Simulation summary

r2SCAN+rVV10 with HSE06 band edges run on Zn2SnSe4 [I-4], interstitial H finished: number of unpaired spins in charge state +1 = 0.00, number of unpaired spins in charge state 0 = 1, number of unpaired spins in charge state -1 = 0.00
r2SCAN with HSE06 band edges run on BaZnO2 [P3121], interstitial O finished: number of unpaired spins in charge state 0 = 0.00, number of unpaired spins in charge state -1 = 1, number of unpaired spins in charge state -2 = 0.00